Relaxed structures from a DFT study of interstitial Si at the Si core of the Lomer edge dislocation in SiC (F-43m)

They can include metastable forms and reference structures, such as a clean host or a free molecule. Learned potentials proposed many of the starting structures, and made any amorphous part.

The defect in the dipole's cell (C280Si281, charge -2, net moment 2 μB), relaxed in r2SCAN:
561
Lattice="15.3561 -15.482 -1.5404 15.3562 15.482 1.5401 0 0 12.3218" pbc="T T T"
Si 15.275 -13.829 -0.001
C 13.889 -12.653 0
C 16.908 -12.737 -0.001
Si 18.826 -9.451 0.001
Si 15.743 -9.397 0
Si 12.734 -9.314 0
Si 9.728 -9.201 0
C 20.429 -8.354 0.009
C 14.273 -8.261 0
C 17.312 -8.31 0
C 8.189 -8.187 0
C 11.268 -8.201 0
Si 6.649 -5.147 0
Si 9.723 -5.144 0
Si 12.733 -5.058 0.001
Si 15.739 -4.991 0.001
Si 18.827 -4.956 0.001
Si 21.968 -4.891 0.001
Si 25.117 -4.887 0.001
C 8.186 -4.16 0.001
C 5.171 -4.055 -0.001
C 11.194 -4.042 0.003
C 14.175 -3.909 0.001
C 17.225 -3.865 0.001
C 20.345 -3.798 0.001
C 26.739 -3.795 0
C 23.542 -3.699 0.001
Si 7.004 -1.006 0
Si 9.32 -0.982 0.005
Si 4.054 -0.763 -0.011
Si 12.248 -0.695 0.017
Si 1.071 -0.603 -0.001
Si 15.281 -0.589 0
Si 18.372 -0.523 0
Si 28.704 -0.524 -0.001
Si 21.554 -0.372 0
Si 25.524 -0.37 0
C 10.597 0.336 0.039
C 15.032 -14.917 1.54
Si 14.064 -11.565 1.539
Si 17.108 -11.642 1.536
C 18.755 -10.573 1.537
C 15.655 -10.49 1.54
C 12.672 -10.371 1.54
Si 8.188 -7.173 1.539
Si 11.27 -7.177 1.54
Si 14.286 -7.19 1.54
Si 17.327 -7.196 1.541
Si 20.435 -7.207 1.543
Si 23.549 -7.21 1.544
C 6.642 -6.167 1.539
C 9.734 -6.166 1.539
C 12.776 -6.111 1.54
C 15.791 -6.085 1.541
C 18.869 -6.079 1.543
C 21.99 -6.042 1.542
Si 8.18 -3.146 1.54
Si 5.236 -3.008 1.54
Si 11.114 -2.988 1.541
Si 14.055 -2.825 1.545
Si 17.107 -2.76 1.541
Si 20.261 -2.67 1.541
Si 26.817 -2.671 1.541
Si 23.538 -2.54 1.541
C 6.758 -2.034 1.54
C 9.588 -2.013 1.542
C 3.862 -1.807 1.549
C 15.484 -1.677 1.541
C 18.575 -1.617 1.541
C 28.504 -1.619 1.54
C 21.778 -1.485 1.541
C 25.303 -1.484 1.54
Si 5.944 1.252 1.526
C 7.701 1.499 1.499
Si 2.959 1.567 1.537
Si 13.404 1.603 1.539
Si 16.451 1.662 1.54
Si 19.451 1.757 1.54
Si 27.631 1.756 1.54
Si 22.256 2.084 1.54
Si 24.828 2.085 1.54
C 4.645 2.607 1.539
C 11.756 2.671 1.543
C 14.828 2.759 1.54
C 17.843 2.831 1.54
C 20.71 3.051 1.54
C 26.377 3.051 1.54
C 23.543 3.323 1.54
Si 12.93 6.05 1.542
Si 15.998 6.089 1.54
Si 19.002 6.167 1.54
Si 22.006 6.281 1.54
C 8.202 7.111 1.546
C 11.335 7.159 1.549
C 14.435 7.185 1.54
C 17.465 7.223 1.54
C 20.467 7.281 1.54
Si 18.99 10.413 1.539
Si 12.904 10.532 1.54
Si 15.986 10.484 1.539
C 14.502 11.615 1.539
C 17.543 11.558 1.537
C 12.472 -1.769 1.551
Si 10.324 1.488 1.55
C 8.676 2.541 1.614
Si 6.621 5.949 1.557
Si 9.808 5.99 1.558
Si 15.297 -13.828 3.078
C 13.905 -12.653 3.08
C 16.95 -12.733 3.079
Si 18.828 -9.453 3.076
Si 15.745 -9.398 3.079
Si 12.735 -9.315 3.08
Si 9.728 -9.202 3.08
C 20.435 -8.365 3.077
C 14.274 -8.262 3.08
C 17.314 -8.311 3.079
C 8.189 -8.188 3.079
C 11.269 -8.202 3.079
Si 6.649 -5.149 3.079
Si 9.723 -5.146 3.078
Si 12.733 -5.06 3.079
Si 15.738 -4.991 3.082
Si 18.824 -4.953 3.081
Si 21.967 -4.889 3.081
Si 25.116 -4.885 3.082
C 8.185 -4.163 3.077
C 5.171 -4.058 3.079
C 11.194 -4.045 3.077
C 14.174 -3.91 3.083
C 17.222 -3.864 3.081
C 20.344 -3.796 3.081
C 26.739 -3.793 3.082
C 23.541 -3.698 3.082
Si 7.01 -1.012 3.078
Si 9.311 -0.985 3.077
Si 4.094 -0.735 3.102
Si 12.216 -0.674 3.083
Si 1.085 -0.6 3.08
Si 15.269 -0.587 3.081
Si 18.367 -0.522 3.081
Si 28.71 -0.523 3.08
Si 21.553 -0.371 3.081
Si 25.526 -0.37 3.081
C 5.72 0.276 3.121
C 10.523 0.384 3.081
C 2.732 0.483 3.082
C 13.608 0.511 3.08
C 16.685 0.573 3.08
C 19.771 0.671 3.08
C 27.309 0.671 3.081
C 22.724 1.068 3.081
C 24.358 1.068 3.08
Si 8.312 3.638 3.115
Si 4.893 3.723 3.066
Si 11.53 3.774 3.084
Si 14.639 3.852 3.079
Si 17.672 3.918 3.079
Si 20.615 4.101 3.08
Si 26.474 4.102 3.08
Si 23.544 4.289 3.08
C 6.614 4.753 3.069
C 9.859 4.839 3.103
C 13.013 4.938 3.084
C 16.089 4.999 3.081
C 19.064 5.112 3.08
C 22.017 5.274 3.08
C 25.072 5.274 3.08
Si 11.312 8.293 3.088
Si 14.41 8.291 3.082
Si 17.446 8.289 3.08
Si 20.462 8.303 3.08
C 9.746 9.446 3.084
C 12.87 9.415 3.084
C 15.941 9.397 3.081
C 18.953 9.366 3.08
Si 17.65 12.632 3.085
Si 14.612 12.715 3.081
C 16.228 13.792 3.081
C 15.051 -14.912 4.62
Si 14.068 -11.565 4.62
Si 17.115 -11.639 4.619
C 18.753 -10.569 4.619
C 15.658 -10.491 4.62
C 12.673 -10.371 4.62
Si 8.188 -7.174 4.619
Si 11.271 -7.178 4.619
Si 14.286 -7.191 4.619
Si 17.327 -7.197 4.619
Si 20.434 -7.208 4.616
Si 23.544 -7.212 4.619
C 6.642 -6.17 4.618
C 9.734 -6.167 4.618
C 12.776 -6.112 4.618
C 15.792 -6.087 4.62
C 18.868 -6.08 4.618
C 21.988 -6.043 4.62
Si 8.184 -3.154 4.615
Si 5.239 -3.02 4.622
Si 11.12 -2.999 4.617
Si 14.05 -2.821 4.621
Si 17.105 -2.76 4.622
Si 20.26 -2.67 4.622
Si 26.82 -2.67 4.622
Si 23.538 -2.54 4.622
C 6.754 -2.05 4.62
C 9.603 -2.027 4.612
C 3.882 -1.799 4.636
C 12.459 -1.758 4.62
C 15.479 -1.675 4.621
C 18.571 -1.617 4.621
C 28.51 -1.617 4.621
C 21.777 -1.484 4.622
C 25.305 -1.483 4.621
Si 6.165 1.396 4.589
Si 10.164 1.445 4.61
Si 3.018 1.576 4.613
Si 13.347 1.598 4.618
Si 16.429 1.661 4.62
Si 19.443 1.758 4.621
Si 27.64 1.756 4.62
Si 22.254 2.084 4.621
Si 24.83 2.085 4.62
C 8.226 2.418 4.593
C 4.749 2.642 4.616
C 11.626 2.661 4.62
C 14.782 2.758 4.62
C 17.826 2.831 4.62
C 20.705 3.05 4.621
C 26.382 3.05 4.62
C 23.543 3.323 4.62
Si 6.628 5.925 4.614
Si 9.79 5.968 4.633
Si 12.92 6.048 4.624
Si 15.992 6.088 4.621
Si 18.999 6.167 4.62
Si 22.005 6.28 4.62
C 8.196 7.104 4.621
C 11.322 7.15 4.63
C 14.429 7.183 4.623
C 17.461 7.221 4.62
C 20.465 7.28 4.62
Si 18.99 10.411 4.62
Si 12.906 10.535 4.623
Si 15.986 10.484 4.624
C 14.504 11.617 4.623
C 17.543 11.556 4.626
Si 8.196 3.564 6.127
Si 15.299 -13.827 6.161
C 13.906 -12.653 6.16
C 16.952 -12.732 6.16
Si 15.743 -9.397 6.16
Si 18.823 -9.45 6.159
Si 12.734 -9.315 6.16
Si 9.728 -9.202 6.16
C 20.423 -8.353 6.154
C 14.273 -8.262 6.16
C 17.311 -8.31 6.16
C 8.189 -8.188 6.16
C 11.268 -8.201 6.16
Si 6.651 -5.154 6.159
Si 9.726 -5.15 6.158
Si 12.736 -5.064 6.159
Si 15.74 -4.993 6.159
Si 18.827 -4.957 6.161
Si 21.966 -4.891 6.161
Si 25.115 -4.887 6.161
C 8.188 -4.167 6.156
C 5.171 -4.065 6.161
C 11.198 -4.05 6.157
C 14.175 -3.912 6.158
C 17.224 -3.866 6.161
C 20.344 -3.798 6.162
C 26.74 -3.794 6.161
C 23.541 -3.699 6.162
Si 7.027 -1.041 6.154
Si 9.336 -1.025 6.155
Si 4.151 -0.702 6.156
Si 12.211 -0.677 6.157
Si 1.106 -0.596 6.16
Si 15.264 -0.587 6.161
Si 18.364 -0.522 6.161
Si 28.719 -0.521 6.161
Si 21.553 -0.371 6.162
Si 25.528 -0.37 6.161
C 5.869 0.361 6.154
C 10.494 0.38 6.155
C 2.777 0.5 6.16
C 13.593 0.514 6.16
C 16.677 0.574 6.161
C 19.767 0.672 6.161
C 27.318 0.672 6.161
C 22.724 1.068 6.161
C 24.36 1.069 6.161
Si 4.9 3.75 6.155
Si 11.483 3.765 6.159
Si 14.619 3.85 6.16
Si 17.663 3.917 6.16
Si 20.611 4.101 6.161
Si 26.475 4.102 6.16
Si 23.543 4.289 6.16
C 6.593 4.771 6.155
C 9.794 4.789 6.158
C 12.984 4.926 6.161
C 16.075 4.995 6.16
C 19.059 5.111 6.16
C 22.015 5.273 6.16
C 25.072 5.273 6.16
Si 11.306 8.29 6.163
Si 14.406 8.289 6.162
Si 17.444 8.287 6.16
Si 20.461 8.301 6.16
C 9.743 9.444 6.162
C 12.867 9.413 6.163
C 15.938 9.394 6.162
C 18.953 9.363 6.16
Si 17.661 12.637 6.168
Si 14.618 12.717 6.162
C 16.24 13.797 6.163
C 8.201 2.414 7.646
C 15.04 -14.915 7.7
Si 14.064 -11.564 7.701
Si 17.107 -11.639 7.702
C 18.746 -10.568 7.701
C 15.653 -10.49 7.7
C 12.671 -10.37 7.7
Si 8.19 -7.174 7.7
Si 11.271 -7.178 7.7
Si 14.286 -7.191 7.7
Si 17.327 -7.197 7.701
Si 20.436 -7.212 7.702
Si 23.545 -7.214 7.701
C 6.644 -6.169 7.7
C 9.735 -6.166 7.7
C 12.778 -6.112 7.7
C 15.792 -6.086 7.7
C 18.87 -6.083 7.702
C 21.989 -6.045 7.702
Si 8.188 -3.165 7.698
Si 5.244 -3.021 7.698
Si 11.127 -3.006 7.699
Si 14.056 -2.827 7.696
Si 17.108 -2.762 7.701
Si 20.261 -2.671 7.702
Si 26.821 -2.67 7.701
Si 23.538 -2.542 7.702
C 6.765 -2.049 7.698
C 9.602 -2.037 7.699
C 3.896 -1.79 7.688
C 12.47 -1.772 7.69
C 15.482 -1.677 7.699
C 18.573 -1.617 7.701
C 28.513 -1.617 7.7
C 21.778 -1.485 7.701
C 25.307 -1.483 7.701
Si 6.189 1.41 7.696
Si 10.177 1.429 7.699
Si 3.024 1.581 7.702
Si 13.349 1.594 7.702
Si 16.429 1.661 7.701
Si 19.442 1.758 7.701
Si 27.641 1.757 7.701
Si 22.254 2.085 7.701
Si 24.83 2.085 7.701
C 4.756 2.645 7.699
C 11.62 2.657 7.7
C 14.779 2.758 7.7
C 17.824 2.831 7.7
C 20.704 3.05 7.701
C 26.382 3.05 7.701
C 23.543 3.323 7.701
Si 6.608 5.951 7.689
Si 9.772 5.958 7.691
Si 12.911 6.042 7.7
Si 15.988 6.086 7.7
Si 18.997 6.166 7.7
Si 22.005 6.28 7.7
C 8.188 7.106 7.698
C 11.312 7.141 7.695
C 14.422 7.178 7.7
C 17.458 7.219 7.7
C 20.464 7.279 7.7
Si 18.99 10.407 7.701
Si 12.906 10.534 7.701
Si 15.986 10.482 7.702
C 14.505 11.617 7.701
C 17.545 11.555 7.702
Si 8.188 3.669 9.121
Si 15.28 -13.829 9.242
C 13.894 -12.653 9.241
C 16.92 -12.733 9.241
Si 18.825 -9.454 9.245
Si 15.742 -9.397 9.241
Si 12.734 -9.314 9.241
Si 9.728 -9.201 9.241
C 20.433 -8.365 9.246
C 14.273 -8.261 9.241
C 17.312 -8.31 9.242
C 8.189 -8.187 9.241
C 11.268 -8.2 9.241
Si 6.651 -5.151 9.241
Si 9.726 -5.147 9.242
Si 12.737 -5.062 9.241
Si 15.74 -4.992 9.241
Si 18.827 -4.957 9.242
Si 21.968 -4.892 9.242
Si 25.116 -4.888 9.241
C 8.189 -4.165 9.243
C 5.171 -4.063 9.237
C 11.199 -4.048 9.242
C 14.176 -3.91 9.24
C 17.225 -3.866 9.241
C 20.345 -3.799 9.242
C 26.74 -3.795 9.24
C 23.542 -3.7 9.242
Si 7.014 -1.036 9.24
Si 9.348 -1.021 9.242
Si 4.118 -0.722 9.221
Si 12.244 -0.7 9.225
Si 1.094 -0.598 9.241
Si 15.276 -0.59 9.241
Si 18.369 -0.523 9.241
Si 28.714 -0.523 9.241
Si 21.554 -0.372 9.242
Si 25.527 -0.37 9.241
C 5.785 0.309 9.205
C 10.576 0.328 9.212
C 2.753 0.492 9.238
C 13.616 0.505 9.239
C 16.687 0.572 9.24
C 19.771 0.672 9.241
C 27.313 0.671 9.241
C 22.725 1.068 9.241
C 24.36 1.068 9.241
Si 4.884 3.744 9.243
Si 11.494 3.759 9.241
Si 14.626 3.85 9.241
Si 17.667 3.917 9.241
Si 20.613 4.102 9.241
Si 26.474 4.103 9.241
Si 23.543 4.289 9.241
C 6.568 4.805 9.222
C 9.812 4.815 9.225
C 12.988 4.926 9.24
C 16.079 4.996 9.24
C 19.06 5.112 9.241
C 22.016 5.274 9.241
C 25.072 5.274 9.241
Si 11.305 8.286 9.237
Si 14.406 8.288 9.239
Si 17.443 8.285 9.24
Si 20.462 8.301 9.24
C 9.742 9.442 9.241
C 12.866 9.41 9.238
C 15.937 9.392 9.239
C 18.952 9.361 9.24
Si 17.667 12.64 9.234
Si 14.621 12.717 9.24
C 16.246 13.799 9.239
C 15.02 -14.919 10.781
Si 14.06 -11.565 10.782
Si 17.1 -11.642 10.784
C 18.75 -10.571 10.784
C 15.651 -10.489 10.781
C 12.67 -10.37 10.781
Si 8.189 -7.172 10.782
Si 11.271 -7.177 10.782
Si 14.286 -7.19 10.782
Si 17.327 -7.197 10.782
Si 20.437 -7.211 10.786
Si 23.549 -7.212 10.784
C 6.643 -6.167 10.782
C 9.735 -6.165 10.783
C 12.777 -6.11 10.783
C 15.791 -6.085 10.782
C 18.87 -6.082 10.783
C 21.991 -6.045 10.783
Si 8.184 -3.149 10.784
Si 5.235 -3.017 10.775
Si 11.124 -2.996 10.783
Si 14.057 -2.824 10.781
Si 17.11 -2.762 10.781
Si 20.262 -2.671 10.782
Si 26.818 -2.671 10.781
Si 23.538 -2.541 10.782
C 6.754 -2.045 10.776
C 9.604 -2.022 10.786
C 3.866 -1.81 10.759
C 12.472 -1.765 10.782
C 15.488 -1.678 10.781
C 18.576 -1.618 10.781
C 28.505 -1.619 10.78
C 21.779 -1.485 10.782
C 25.304 -1.484 10.781
Si 5.968 1.284 10.799
Si 10.368 1.327 10.79
Si 2.973 1.572 10.787
Si 13.392 1.591 10.783
Si 16.445 1.659 10.782
Si 19.449 1.757 10.782
Si 27.633 1.756 10.782
Si 22.255 2.084 10.782
Si 24.829 2.085 10.781
Si 8.164 2.191 10.848
C 4.674 2.631 10.783
C 11.696 2.652 10.782
C 14.81 2.758 10.781
C 17.836 2.831 10.781
C 20.708 3.051 10.781
C 26.378 3.051 10.781
C 23.543 3.323 10.781
Si 6.627 5.932 10.791
Si 9.788 5.972 10.774
Si 12.922 6.046 10.778
Si 15.994 6.088 10.78
Si 19 6.167 10.781
Si 22.006 6.281 10.781
C 8.196 7.104 10.784
C 11.323 7.148 10.774
C 14.429 7.182 10.779
C 17.462 7.221 10.781
C 20.466 7.281 10.781
Si 18.99 10.408 10.778
Si 12.905 10.531 10.779
Si 15.986 10.482 10.776
C 14.504 11.615 10.779
C 17.544 11.555 10.772
C 5.647 0.22 12.302
C 2.707 0.475 12.32
C 13.631 0.504 12.323
C 16.695 0.571 12.322
C 19.775 0.671 12.321
C 27.304 0.67 12.321
C 22.724 1.068 12.322
C 24.358 1.068 12.321
Si 4.879 3.717 12.336
Si 11.544 3.767 12.325
Si 14.646 3.851 12.322
Si 17.676 3.918 12.322
Si 20.616 4.102 12.322
Si 26.473 4.103 12.321
Si 23.544 4.289 12.322
C 9.883 4.871 12.332
C 13.019 4.938 12.319
C 16.093 5 12.321
C 19.066 5.113 12.321
C 22.018 5.274 12.321
C 25.072 5.274 12.321
Si 11.309 8.288 12.321
Si 14.41 8.29 12.32
Si 17.446 8.288 12.321
Si 20.462 8.303 12.321
C 9.746 9.443 12.322
C 12.869 9.412 12.32
C 15.94 9.396 12.319
C 18.954 9.366 12.321
Si 17.652 12.631 12.31
Si 14.613 12.714 12.32
C 16.23 13.792 12.318
C 6.592 4.791 12.365
Si 8.315 3.757 12.475
